formula & space group & case & theory & result \\
\hline
LiLaC & #131 & - & DFT (r2SCAN) & computed bandgap energy 0.00 eV \\
anti-K2NiF4-type Ca$_4$As$_2$O & - & - & DFT (r2SCAN) & clamped-ion dielectric permittivity ε(∞) 6.93; lowest Γ-point optical vibrational wavenumber 107 cm^-1; maximum zone-center phonon frequency with LO-TO splitting 471 cm^-1; average polar-mode frequency ⟨ω⟩ 123 cm^-1 \\
MgCoGe & #129 & - & DFT-PBEsol & ΔH$_f$ -0.33 eV per atom \\
Cd2AlCl5 & I222 & - & r2SCAN+rVV10 & volume per atom 31.0 Å³ per atom \\
Ba$_2$NiO$_3$ & #71 & gap: HSE06, wavelength: 589, thickness: 500 & r2SCAN with independent particles and HSE06's gap, at 589 nm & index of refraction at λ = 589 nm (if hν is below the direct bandgap) 2.17; birefringence Δn at 589 nm for a photon energy below the direct gap 0.111 \\
LiSb5S8 & P-1 & - & a learned potential, harmonic, on a structure that the potential relaxed and DFT didn't & highest zone-centre mode wavenumber from an ML force field neglecting LO/TO splitting 416 cm^-1 \\
Tl2InTaS4 & I-42m & - & hybrid DFT (HSE06) & computed bandgap energy 2.58 eV \\
TbAlGeTe & #156 & - & DFT-PBEsol & ΔH$_f$ -0.72 eV per atom \\
KNaLuF$_5$ & #2 & - & DFT (r2SCAN) & clamped-ion dielectric permittivity ε(∞) 2.07 \\
Au$_3$TaTe$_4$ & #215 & temperature: 300 & Boltzmann equation in r2SCAN & directionally averaged lattice thermal conductivity κ$_L$ at 300 K from the r2SCAN phonon BTE 1.70 W/m-K; lowest principal lattice thermal conductivity at 300 K from the phonon Boltzmann equation with r2SCAN force constants 1.70 W/m-K; κ$_L$,max/κ$_L$,min at 300 K (r2SCAN, BTE) 1.00; mean relative phonon linewidth at 300 K (BTE, r2SCAN) 3.6 %; relative coherence contribution to the lattice thermal conductivity at 300 K (BTE, r2SCAN) 3 % \\
AgBe3S5Sc & P3m1 & - & DFT (r2SCAN) & magnetic moment per atom 0.00 μB per atom \\
LuCrC2 & Pnma & - & DFT (r2SCAN) & ΔH$_f$ -0.24 eV per atom \\